1. tI16-B₂CO, 5 GPa: PET-OMat-S (machine-learned potential) cell volume per atom 6 A^3/atom
2. monoclinic AsFCl₂ [Cm, monoclinic], 3 GPa: HSE06+D3(BJ) cell volume per atom 21 A^3/atom